Q: What does DFT-r2SCAN give for rhombohedral Pr₅Co₂B₆ (praseodymium cobalt boride) [R-3m, no. 166]?
A: The electron–phonon coupling constant times mean square phonon energy is 184 meV² and the r2SCAN logarithmically averaged phonon energy ħω_log is 18.6 meV.

Q: What does Eliashberg theory (on r2SCAN's linear response, with PBEsol's spin-orbit correction) give for cubic Th-Rh-Be compound Th₂Rh₆Be [Fm-3m, no. 225]?
A: The electron–phonon coupling constant times mean square phonon energy is 114 meV² and the logarithmic average phonon frequency ω_log in r2SCAN, including any spin-orbit correction is 14.3 meV.

Task: estimate the DFT-r2SCAN result for NbGaSi [Cmcm].
Answer: electron–phonon coupling constant times mean square phonon energy 153 meV² and logarithmic average phonon frequency ω_log in r2SCAN, including any spin-orbit correction 24.6 meV

Q: What does DFT-r2SCAN give for Ag7Cd [Fm-3m]?
A: The electron–phonon coupling constant times mean square phonon energy is 28.1 meV² and the logarithmic average phonon frequency ω_log in r2SCAN, including any spin-orbit correction is 11.4 meV.

Q: What does DFT-r2SCAN give for YMoB3 [P21/m]?
A: The electron–phonon coupling constant times mean square phonon energy is 471 meV² and the logarithmic average phonon frequency ω_log in r2SCAN, including any spin-orbit correction is 35.2 meV.

Q: What does Eliashberg theory (on r2SCAN's linear response, with PBEsol's spin-orbit correction) give for tetragonal Sr-Zn-In-Sn compound SrZnIn₂Sn [I4mm, no. 107]?
A: The electron–phonon coupling constant times mean square phonon energy is 42.6 meV² and the logarithmic average phonon frequency ω_log in r2SCAN, including any spin-orbit correction is 7.4 meV.

Q: What does DFT-r2SCAN give for Ba3Nb2O7 [I4/mmm]?
A: The electron–phonon coupling constant times mean square phonon energy is 378 meV² and the logarithmic average phonon frequency ω_log in r2SCAN, including any spin-orbit correction is 32.0 meV.

Task: estimate the DFT-r2SCAN result for ZrPd2Cu [I4/mmm].
Answer: electron–phonon coupling constant times mean square phonon energy 59.6 meV² and logarithmic average phonon frequency ω_log in r2SCAN, including any spin-orbit correction 15.7 meV

Q: What does DFT-r2SCAN give for orthorhombic Cs-Ag compound Cs₃Ag₇ [Cmmm, no. 65]?
A: The electron–phonon coupling constant times mean square phonon energy is 19.6 meV² and the logarithmic average phonon frequency ω_log in r2SCAN, including any spin-orbit correction is 6.3 meV.

Task: estimate the DFT-r2SCAN result for Ni2B [I4/mcm].
Answer: electron–phonon coupling constant times mean square phonon energy 268 meV² and logarithmic average phonon frequency ω_log in r2SCAN, including any spin-orbit correction 28.3 meV

Q: What does DFT-r2SCAN give for tetragonal SmCu₂Si₂ (samarium copper silicide) [I4/mmm, no. 139]?
A: The electron–phonon coupling constant times mean square phonon energy is 164 meV² and the logarithmic average phonon frequency ω_log in r2SCAN, including any spin-orbit correction is 20.2 meV.

Task: estimate the Eliashberg theory (on r2SCAN's linear response, with PBEsol's spin-orbit correction) result for tetragonal Ba-Ag-In-Sn compound Ba₂Ag₃InSn₄ [P-4m2, no. 115].
Answer: electron–phonon coupling constant times mean square phonon energy 53.8 meV² and logarithmic average phonon frequency ω_log in r2SCAN, including any spin-orbit correction 6.1 meV